Calculated properties

formula & space group & system & theory & remark & result \\
\hline
Cs1 I1 O6 Sr2 & #146 & - & DFT-r2SCAN & - & bulk modulus 64 GPa \\
TiVCrMn & P4mm & (110) surface, 8.2 Å film & DFT-r2SCAN & doubtful: the cells may be in different spin or electronic states, so their differences needn't come from the stated change & work function 4.67 eV \\
lead(IV) oxide & #58 & F at the O position (F_O), 1 in 16 & DFT-HSE06 & - & substitution energy -2.26 eV \\
C2 In1 Sn1 Y4 & #187 & (11-20) facet, 3.6 Å film & vdW-DF2 & doubtful: it includes the strain energy of another functional's geometry & γ_surf 0.95 J/m2 \\
Ge4 Hf1 Ti1 & #12 & Zr at the Ti position (Zr_Ti), 1 in 6 & DFT-r2SCAN & - & density of states N(E) averaged over approximately E_F ± 0.4 eV 0.509 states/eV per atom \\
La3Co & Pnma & (001) surface, 9.7 Å film & DFT-r2SCAN & - & density of states N(E) averaged over approximately E_F ± 0.2 eV 1.335 states/eV per atom \\
Fe1 Ga1 Ge1 & #70 & (010) facet, 8.5 Å film & DFT-HSE06 & - & net magnetic moment μ 0.84 μB per atom \\
Fe1 Ir1 Rh1 Sc1 & #216 & - & DFT-r2SCAN & - & θ_D from elastic constants 363.5 K \\
Al1 Ni4 Zn1 & #12 & - & DFT-HSE06 & - & calculated bandgap energy 0.00 eV \\
Rh & Fm-3m & (001) surface, 17.0 Å film & DFT (LDA) & doubtful: it includes the strain energy of another functional's geometry & γ_surf 3.02 J/m2 \\
H1 La2 Li1 O3 & #71 & - & BLYP & doubtful: it includes the strain energy of another functional's geometry & formation enthalpy -2.68 eV per atom \\
eulytite (bismuth orthosilicate) & - & Re at the Bi position (Re_Bi), 1 in 8 & SCAN+rVV10 & - & net spin magnetic moment per cell 2 μB; maximum local spin moment 1.717 μB \\
Ge2 S7 Se1 Si1 Sn1 & #1 & - & DFT-r2SCAN & - & bulk modulus 22 GPa \\
Al1 Cu5 Ni2 Pt2 & #5 & (100) facet, 4.2 Å film & HISS & - & calculated bandgap energy 0.00 eV \\
Sr3MgIn & Cmcm & - & r²SCAN+SOC & - & volume per atom 38.8 Å3/atom \\
Ti4InC2P & P-6m2 & (11-20) surface, 4.7 Å film & PET-OMat-S (machine-learned potential) & - & γ_surf 2.13 J/m2 \\